{"compound": "gallium vanadate (GaVO₄)", "space_group": "No. 12", "method": "r2SCAN", "bulk modulus K [GPa]": 161}
{"compound": "Ti₃VC₄", "space_group": "No. 65", "method": "r2SCAN", "bulk modulus K [GPa]": 278}
{"compound": "Zr26N27", "space_group": "Fm-3m", "method": "LDA", "bulk modulus K [GPa]": 275}
{"compound": "TlBiMn₂O₆", "space_group": "No. 146", "method": "r²SCAN+rVV10", "bulk modulus K [GPa]": 45}
{"compound": "KSbO2", "space_group": "C2/c", "method": "r²SCAN+rVV10", "bulk modulus K [GPa]": 36}
{"compound": "BaH2", "space_group": "Fm-3m", "method": "r2SCAN", "bulk modulus K [GPa]": 29}
{"compound": "silver (Ag)", "space_group": "No. 225", "method": "r2SCAN", "bulk modulus K [GPa]": 103, "observed": "bulk modulus = 100 GPa (fcc)"}
{"compound": "CaLa₂SnO₆", "space_group": "No. 148", "method": "r2SCAN", "bulk modulus K [GPa]": 111}
{"compound": "Mn₆In₂O₉", "space_group": "No. 162", "method": "r2SCAN", "bulk modulus K [GPa]": 140}
{"compound": "Pd₃Pt₃SnSi₂", "space_group": "No. 174", "method": "r2SCAN", "bulk modulus K [GPa]": 193}
{"compound": "KCu₆O₈", "space_group": "No. 47", "method": "r2SCAN", "bulk modulus K [GPa]": 67}
{"compound": "Li₄Sc₃Zr₇Ir₈Cu₃Sn₆Sb₄", "space_group": "No. 8", "method": "r2SCAN", "bulk modulus K [GPa]": 139}